1. tantalum ruthenium phosphide (TaRuP) [Pnma], Fe<sub>Ru</sub> defect, 1/8 substitution: HSE06 ΔE<sub>sub</sub> 1.60 eV
2. intermetallic Mg<sub>3</sub>Pd<sub>4</sub>In<sub>2</sub> [P-3m1], Ga<sub>In</sub> defect, 1/8 substitution: PET-OMat-S (machine-learned potential) ΔE<sub>sub</sub> -0.12 eV